First-principles data

Th5Sb3 (space group P63/mcm), 2 GPa
functional: AM05
density of states N(E) averaged over approximately E_F ± 0.4 eV: 1.101 states/eV per atom

BaSrHfPbO6 (space group Pmm2)
functional: GGA-PBE
effective mass of electrons: 0.28 m0

RbLiTa2O6 (space group Amm2), -3% isotropic strain within the (001) plane
functional: GGA-PBE
effective mass of electrons: 0.52 m0

Mn7FeNi8 (space group Fmmm)
functional: GGA-PBE
remark: without LO-TO splitting
maximum zone-center phonon frequency (no LO-TO splitting): 277 cm-1

Y2AlN3 (space group C2/m), fixed Sc2AlN3 cell
functional: GGA-PBE
B_0: 358 GPa

SbTaC2, two-dimensional (2D) nanosheet
functional: LDA+U
remark: doubtful
IP: 6.4 eV

YCd4AsO4 (space group P4/mmm)
functional: GGA-PBE
Hill shear modulus: 32.33 GPa
Hill-averaged Young's modulus: 85.74 GPa
c11: 135.0 GPa
c12: 84.47 GPa
c13: 47.04 GPa
c33: 121.9 GPa

Ge3Si3N8 (space group R-3m)
functional: PBE+D3(BJ)
direction-averaged hole mass m_h (harmonic mean): 0.834 m0

MnFeNi6 (space group P4/mmm), -3.6% isotropic strain within the (001) plane
functional: PET-OMat-S (machine-learned potential)
energy difference ΔE with respect to the unstrained lattice: 24.43 meV per atom
avg. in-plane stress (+ = tension): -10.69 GPa

Rb2Mn3O7 (space group P-421m)
functional: PBE+U
a-axis lattice constant: 8.639 Å
lattice parameter c: 5.974 Å

tin diselenide, two-dimensional (2D) nanosheet, +1.2% in-plane biaxial strain
functional: revPBE
IP: 6.1 eV

LaSbO3 (space group P21/m)
functional: MACE-MPA-0 (machine-learned potential)
remark: without LO-TO splitting
maximum zone-center phonon frequency (no LO-TO splitting): 636 cm-1

W6GaAl (space group Pm-3)
functional: PET-OMat-S (machine-learned potential)
B_0: 252 GPa

Cs3IBr2 (space group P-6m2)
functional: PET-MAD-S 1.6 (machine-learned potential)
c44: 7.40 GPa
Poisson's ratio (Voigt–Reuss–Hill average): 0.316
polycrystalline longitudinal sound velocity: 2.101 km/s
isotropic aggregate V_S: 1.089 km/s
elastic-constant Debye temperature T_D: 97.54 K

wurtzite GaAs (space group P63mc), on the lattice of AlAs
functional: GGA-PBEsol
softest optical mode frequency at q = 0 (negative if unstable): 54.12 cm-1

EuMnSb2 (space group I4/mmm)
functional: PET-OMat-S (machine-learned potential)
remark: not the ground state; without LO-TO splitting
maximum zone-center phonon frequency (no LO-TO splitting): 181 cm-1

Ca4PBiO (space group I4mm), -0.5% isotropic strain within the (100) plane
functional: GGA-PBE
computed smallest valence-to-conduction band gap at the same k-point: 1.173 eV

MoAl2 (space group P4/mmm), +1.5% isotropic strain within the (001) plane
functional: GGA-PBEsol
density of states N(E) averaged over approximately E_F ± 0.2 eV: 0.493 states/eV per atom
average Fermi velocity: 4.058 10⁵ m/s
energy difference ΔE with respect to the unstrained lattice: 5.204 meV per atom
avg. in-plane stress (+ = tension): 2.960 GPa

NbP (space group P63/mmc), started as NiAs type
functional: GGA-PBEsol
crystal density: 6.634 g/cc
mean nearest-neighbour (NN) spacing: 2.523 Å
a-axis lattice constant: 3.270 Å
lattice parameter c: 6.695 Å
minimum Nb–neighbor distance d_min: 2.523 Å
experiment: NbP (tetragonal, I41md): density 6.5 g/cm³ (298 K)

calcium chloride, two-dimensional (2D) nanosheet, +1.2% in-plane biaxial strain
functional: r²SCAN
IP: 8.5 eV

HZO (space group Pc), uniaxial strain ∥ [010]: -1%
functional: GGA-PBE
volume per atom: 11 Å³/atom

rock-salt titanium nitride (space group Fm-3m), +1.2% isotropic strain within the (001) plane
functional: GGA-PBE
crystal density: 5.258 g/cc
mean nearest-neighbour (NN) spacing: 2.113 Å
min. Ti–1NN distance: 2.113 Å
longest center-to-vertex distance in the Ti coordination polyhedron: 2.150 Å
strain along the (001) plane normal: -0.543 %
experiment: unstrained TiN (face-centred cubic, Fm-3m): density 5.43 g/cm³

MoWS4 (space group P-6m2), -0.5% isotropic strain within the (0001) plane
functional: PET-OMat-S+D3(BJ) (machine-learned potential)
remark: without LO-TO splitting
maximum zone-center phonon frequency (no LO-TO splitting): 462 cm-1

CSi3 (space group P3)
functional: GGA-PBE
computed smallest valence-to-conduction band gap at the same k-point: 0.901 eV

MnRuCo2Pb2 (space group P-3m1)
functional: GGA-PBE
magnetization M: 0.9 μB/atom

Al2PAs (space group R3m)
functional: PET-OMAD-S+D3(BJ) (machine-learned potential)
c44: 33.53 GPa

NaCrSe2 (space group R-3m)
functional: GGA-PBE
ΔE_f: -0.8 eV atom⁻¹

TaMo2ReS8 (space group P2/m)
functional: r2SCAN+D3(BJ)
density of states N(E) averaged over approximately E_F ± 0.4 eV: 0.561 states/eV per atom

MoOS (space group P4/nmm)
functional: PBE+D3(BJ)
B_0: 86 GPa

HfVO4 (space group Pmc21)
functional: optB86b-vdW
remark: doubtful: it includes the strain energy of another functional's geometry
ΔE_f: -3.0 eV atom⁻¹

pyrochlore lutetium hafnate (space group Fd-3m)
functional: r2SCAN+D3(BJ)-ATM
ΔE_f: -3.8 eV atom⁻¹

BiSbSe3 (space group P21/m)
functional: PBE+D3(BJ)
average distance from the Se site to the atoms in its nearest-neighbour shell: 2.931 Å